Calculated properties

| compound | space group | theory | principal EFG component V_zz at the I site [×10²¹ V/m²] | electric field gradient asymmetry η at the iodine nucleus | I quadrupolar coupling constant C_Q (absolute value) [MHz] | highest nuclear quadrupole resonance frequency of iodine [MHz] |
|---|---|---|---|---|---|---|
| LiH2SI | Pmma | r²SCAN+rVV10 | -5.23 | 0.19 | 87.1 | 25.9 |